Computed values

When an O atom (bonded to 2 Ga at 1.92 to 2.06 Å, 1 Zn at 1.98 Å and 1 In at 2.22 Å; 5.9 Å into the amorphous InGaZnO4 from the interface) in a stack of amorphous SiO2 on amorphous InGaZnO4 (model 2) is calculated with HSE06 ΔSCF (remark: atoms' shifts narrowly missed their lab check; one small model of the interface), the O 1s CLS vs. mean BE inside a-InGaZnO4 is 0.33 eV.
When the gas-phase reaction SiCl(CH3)3 + Si(OH)(OSiH3)3 → Si(OH)(CH3)3 + SiCl(OSiH3)3 (second reactant: a molecular model of a lone silanol; surface modeled: silica) is calculated with PBE0-D3(BJ)//ωB97X-D3(BJ) (remark: not checked against measurements; a lower saddle may exist), the enthalpy barrier at 298 K with respect to the free reactants on the singlet potential energy surface is 94.2 kJ/mol.
When CH3NC(CH3)NCH2 on Al/Rh-terminated RhAl(110) is calculated with detailed balance with unit sticking on r2SCAN+rVV10//rev-vdW-DF2 (remark: the same calculation in rev-vdW-DF2 missed its lab check on binding energies), the log10 of the desorption rate constant in s⁻¹ at 200 °C is -10.5, the log10 of the desorption rate constant in s⁻¹ at 300 °C is -5.3 and the log10 of the desorption rate constant in s⁻¹ at 400 °C is -1.7.
We ran DFT-r2SCAN on the Sn–vacancy pair moving on the In sublattice in cubic indium phosphide (F-43m) (path: the lowest for long-range travel, charge -2) (remark: this method missed its lab check) and found that its lowest principal component of the activation elastic dipole tensor, transition state minus the orientation average of the ground state (positive if the crystal expands) is -2.6 eV, its second-largest eigenvalue of the migration dipole tensor P_sad − ⟨P_gs⟩, ground state averaged over its orientations, positive sign for dilation is -0.1 eV and its largest eigenvalue of ΔP_ij = P_ij(saddle) − ⟨P_ij(ground state)⟩ averaged over orientations (positive for lattice expansion) is 5.5 eV.
We ran r2SCAN-D4//ωB97X-D3(BJ) on gaseous CrO2HEt (name: ethylhydridodioxochromium) (remark: not checked against measurements; the double hybrid and the other functionals disagree) and found that its vertical IP is 10.38 eV, its adiabatic ionization potential with rearrangement of the cation is 7.20 eV, its E(neutral) − E(anion) with both at the neutral equilibrium geometry is 0.60 eV, its adiabatic electron affinity (anion optimises to a rearranged structure) is 2.36 eV and its VDE of the anion after isomerisation is 2.90 eV.
When an m-HfO2 (001) slab in vacuum (P21/c, 5 cation layers) (clean surface) is calculated with one-shot HSE06 on r2SCAN+rVV10 orbitals and geometries (remark: this method missed its lab check; the k-mesh can miss a band edge), the bulk-referenced ionization potential (average of the two surfaces) is 8.52 eV.
We ran r2SCAN+rVV10 on one Ag atom on free-standing monolayer 1T-HfSe2 with one Se vacancy in the upper face (where it lands from above) (remark: the spin state depends on the k-mesh) and found that its Hirshfeld magnetic moment of Ag is 0.01 μ_B and its total magnetic moment is 1 μ_B.
When a suspended (110)-oriented film, 3.05 nm in thickness, of nickel disilicide (NiSi2) (Fm-3m) (16-layer slab) is calculated with DFT-r2SCAN (remark: this method missed its lab check on elements' work functions), the workfunction ϕ is 4.63 eV.
We ran rev-vdW-DF2 on AlH2Cl* → AlH2* + Cl* on Ru(0001) (remark: this method puts whole depositions too far uphill) and found that its reaction energy with each species adsorbed separately is 0.29 eV.
When an In atom (bonded to 6 O at 2.12 to 2.39 Å) in amorphous In-Zn mixed oxide with a molar In-to-Zn ratio of 2:1 (quenched sample no. 2, free of defects) is calculated with HSE06 on r2SCAN geometries (remark: such values missed their lab check, which had only other elements; a learned potential made the glass), the ¹¹⁵In nuclear quadrupole coupling constant (C_Q) is 232 MHz.
When HNEt2 adsorbed on bare Si(100), with buckled dimers (p(2×2)) (coverage 0.85 per nm², intact) is calculated with ωB97M-V//r2SCAN+rVV10 (remark: the same calculation in r2SCAN+rVV10 missed its lab check), the adsorption energy E_ads (negative = exothermic) is -2.20 eV.
We ran DFT-r2SCAN on Cl at the Σ17 (530)[001] symmetric tilt boundary in bcc Mo (0.87 nm² per solute atom) (remark: not checked against measurements) and found that its E(solute at its most stable site on either fracture surface) − E(solute on a substitutional site in bulk Mo) is -6.50 eV.
When MoO2Cl2 adsorbed on a full inhibitor layer of HCOOH (bound by HCOOH + NH2* → CHO2* + NH3; 4.3 per nm²) on amorphous Si3N4 film surface with NH2 and NH site densities of 4.3 and 4.3 nm⁻², respectively (at a gas pressure of 10 Pa, in a 1.16 nm² simulation cell) is calculated with transition-state theory on r2SCAN+rVV10 (remark: not checked against measurements; one patch of a glass that a learned potential made; the slab has a lower form; with estimated vibrations), the common logarithm of the fraction of sites occupied by the intact molecule at equilibrium at 400 °C, disregarding reactions is -6.8.
We ran transition-state theory on r2SCAN+rVV10 on the reaction Mo(C6H6)2 → C12H11Mo* + H* (by C-H scission) on clean tungsten (110) surface (at a gas pressure of 10 Pa, in a 1.13 nm² simulation cell) (remark: this method missed its lab check on sticking probabilities; a structure isn't fully relaxed; assumes that the H is carried off; crowded by its periodic images; the adsorbed molecule has a nearly broken bond) and found that its log10 of net reaction events per site per second at 150 °C, disregarding competing reactions is -0.6, its log10 of net reaction events per site per second at 250 °C, disregarding competing reactions is 2.3, its log10 of net reaction events per site per second at 350 °C, disregarding competing reactions is 3.9 and its log10 of net reaction events per site per second at 450 °C, disregarding competing reactions is 4.1.
When Ga migration by the vacancy mechanism in Al3Sc (Pm-3m) (on Al's site, paired with a vacancy of Al) is calculated with RPBE on r2SCAN geometries (remark: not checked against measurements), the E_b(solute–vacancy), with E_b > 0 for attraction is 0.09 eV.
When InMe3 adsorbed on bare NiSi(010), in the setting Pnma, whose b is the shortest axis (coverage 0.89 per nm², reacted: split into InCH3 (on Ni and Si) and 2 × CH3 (on Si), 2 In-C bonds opened) is calculated with rev-vdW-DF2 (remark: not checked against measurements; the thin slab distorts; the surface is metastable, as it has a lower form; other products may be lower), the ΔE_ads, reactive, from the gas phase (exothermic < 0) is -3.90 eV.
We ran HISS on a Ga dangling bond (backed by three As) with added Cl near the interface of Al2O3 on In0.5Ga0.5As(110) (in In0.5Ga0.5As, 0.8 Å from interface 2 (lower (110) face of In0.5Ga0.5As, against Al2O3)) (remark: one site in one model; the site was built around H, so may be tight; a lower structure may be missing; the passivant also bonds to other atoms; includes a wider rearrangement of the stack; not checked against measurements) and found that its passivation reaction energy relative to Cl2 molecules, with the Fermi level at In0.5Ga0.5As midgap (negative if exothermic) is -2.56 eV and its passivation reaction energy (negative if exothermic) from HCl, releasing 1/2 H2 (Fermi level at mid-gap of In0.5Ga0.5As) is -1.54 eV.
We ran r2SCAN on r2SCAN+rVV10 geometries on a C atom (in C9H24HfN3; bonded to 3 H and C; one of 3 alike) of the adsorbed product of the step Ge-H* + Hf(NEtMe)4 → Ge-Hf(NEtMe)3* + HNEtMe on H–Ge(100)(2×1) with one Ge–H bond per dimer atom (adsorbed at a surface density of 0.78 × 10¹⁴ per cm²) (remark: the product may have lower forms) and found that its C Bader charge (ground state) is 0.00 e, its Bader charge on core-ionised C, counting the hole's positive charge is -1.10 e, its Bader electrons gained by the adsorbate upon core-hole creation (overestimates the charge transfer) is 0.14 and its max–min spread in initial-state C 1s chemical shifts among like atoms is 0.08 eV.
When an In atom (with a share of the trapped electrons; neighbours O at 2.20, 2.20, 2.25 and 2.31 Å; nearest metal In at 2.99 Å; 1.68 Å from the defect) at an O vacancy (charge 0; the missing O was bonded to 3 In; nearest metals In at 1.7 Å, In at 2.1 Å, In at 2.1 Å, In at 3.1 Å and In at 3.6 Å) in amorphous In-Ga-Zn oxide (In:Ga:Zn = 10:1:1) is calculated with r2SCAN ΔSCF (remark: not checked against measurements; a learned potential made the glass), the indium 3d core-level binding energy minus its mean value in the film without defects is -0.10 eV.
When EtOH adsorbed on hydroxylated bixbyite In2O3(111), with 3.4 bridging OH per nm² (coverage 0.56 × 10¹⁴ cm⁻², molecular state) is calculated with HSE06-D3//r2SCAN+rVV10 (remark: not checked against measurements), the adsorption energy E_ads (negative = exothermic) is -1.26 eV.
We ran r2SCAN+rVV10 on the reaction Si-O + H2O → Si-OH + H-O of one molecule with one Si-O bond in SiO2 (amorphous) (at one typical 1.63 Å bond of the attacked SiO4 unit, leaving O shared by 2 Si with a bond angle of 126°, transition-state values) (remark: a learned potential made the glass) and found that its partial-Hessian imaginary frequency (remaining host atoms fixed) is 556 1/cm, its interatomic distance from the attacked Si center to the leaving-group O is 1.85 Å, its Si–O distance (attacked atom to the molecule's O) is 1.79 Å, its distance between the attacking molecule's oxygen and the transferring hydrogen is 1.34 Å and its separation between the departing oxygen and the hydrogen being transferred is 1.09 Å.
We ran r2SCAN+rVV10 on a Pca2_1 ZrO2 (110) slab in vacuum (8 cation layers) (polar c axis, 1 × (3 O → 2 N) per 37 Å² cell on each surface) (remark: the same calculation in HSE06 missed its lab check; the k-mesh can miss a band edge) and found that its bulk-referenced ionization potential (average of the two surfaces) is 5.95 eV.
When the reaction Ti(CH3)(Cp)* → Ti(Cp)* + CH3* on Si-terminated C49-TiSi2(021) (axes a < c < b) is calculated with RPBE//rev-vdW-DF2 (remark: this method puts whole depositions too far uphill), the reaction energy with each species adsorbed separately is -1.33 eV.
When the Lu adatom on (111)-oriented L12 Al3Lu with a mixed Al/Lu outermost layer (bulk-terminated surface) is calculated with DFT-r2SCAN (remark: this method missed its lab check on pure metals' adatoms; this ideal face wouldn't be stable in equilibrium), the migration barrier is 0.57 eV and the diffusion activation energy including the defect formation energy, for the stoichiometric crystal at 300 °C is 1.97 eV.
When *AlH(CH3)2Cl → *Al(CH3)2Cl + *H on Al3Ta(110) (Al-terminated) is calculated with optB88-vdW//rev-vdW-DF2 (remark: this method puts whole depositions too far uphill), the reaction energy with each species adsorbed separately is 0.21 eV.
We ran HSE06 (relaxed in HSE06) on a-In-Ga-Zn-O (In:Ga:Zn = 5:1:3) containing an O_i defect (at a site where it rests at charge 0 as a peroxide ion, with O bonded to Ga at 1.87 Å, In at 2.20 Å, and O bonded to Zn at 1.98 Å, Zn at 2.07 Å, Fermi level at the conduction band minimum, against ½O2) (remark: a learned potential made the glass; not checked against measurements, and a related check on crystals missed; one site in one model) and found that its formation energy in charge state 0 is 1.11 eV, its formation energy in charge state -1 is 0.80 eV and its formation energy in charge state -2 is 0.03 eV.
When gaseous Fe(SiH3)(CO) (name: carbonyl(silyl)iron) is calculated with ωB97M-V//ωB97X-D3(BJ) (remark: not checked against measurements; a ground state's spin is unsure; spin-contaminated), the IP_ad is 7.57 eV.
When gaseous As(SH)3 (name: tris(sulfanyl)arsine) is calculated with binary-encounter-Bethe (BEB) theory on Hartree-Fock orbitals with an ωB97M-V threshold (remark: not checked against measurements), the total electron ionization cross section at 70 eV is 15.5 Å², the total electron ionization cross section at 100 eV is 14.4 Å², the total electron ionization cross section at 200 eV is 10.7 Å², the total electron ionization cross section at 500 eV is 5.93 Å² and the total electron ionization cross section at 1000 eV is 3.51 Å².
When an H atom (of a hydroxyl; nearest O at 0.968 and 2.22 Å; its O has Zn at 2.05 Å (which has 4 O), Zn at 2.09 Å (4 O), Zn at 2.13 Å (5 O)) at interstitial H (charge +1; as a hydroxyl; nearest metals Zn at 2.3 Å, Zn at 2.4 Å, Zn at 2.5 Å, Zn at 2.6 Å and Zn at 2.7 Å) in amorphous In-Zn mixed oxide with a molar In-to-Zn ratio of 1:3 is calculated with DFT-r2SCAN (remark: such values missed their lab check, which had only other elements; a learned potential made the glass), the C_Q(²H) is 0.295 MHz and the electric field gradient asymmetry parameter is 0.01.
We ran r2SCAN on r2SCAN+rVV10 geometries on an O atom (in C4H10AlO; bonded to C and Al, and to Rh of the surface) of reacted AlMe2(OiPr) (split into C4H10AlO (on Rh) and CH3 (on Rh)) on adsorbate-free Rh(111) (adsorbed at a surface density of 1.01 × 10¹⁴ per cm²) (remark: other products may be lower) and found that its O Bader charge (ground state) is -1.30 e, its Bader charge on core-ionised O, counting the hole's positive charge is -0.80 e and its Bader electrons gained by the adsorbate upon core-hole creation (overestimates the charge transfer) is 0.52.
We ran RPBE//rev-vdW-DF2 on the reaction SiCH3* → CH3* + Si* on Ru/Si-terminated CsCl-type RuSi(110) and found that its activation energy from the adsorbed reactant is 1.68 eV.
We ran r2SCAN-D4//PBE0-D3(BJ) on the gas-phase reaction SbH2Br → SbH + HBr (remark: not checked against measurements; the products need a change of spin) and found that its enthalpy of activation at 298 K (one step) is 189.4 kJ/mol.